DFT results

the reaction SiCl2* → SiCl* + Cl* on Si-terminated Mo3Si(110) precovered with 14.8 N per nm², 1.35 nm² cell by RPBE//rev-vdW-DF2 (remark: the layer has a lower arrangement that the search missed; the surface itself rearranges; may include a further rebuilding of the surface; any barrier to entering the layer is left out) -> transition-state energy relative to the gas-phase reactant -0.77 eV